First-principles data

- tetragonal Ag4CaCdI2N2 (#139): PET-OMAD-S (machine-learned potential) (remark: doubtful: the cell and its end members may not have kept one structure) ΔE_mix vs. P4/mmm Ag2CaNI and P4/mmm Ag2CdNI -28.31 meV per atom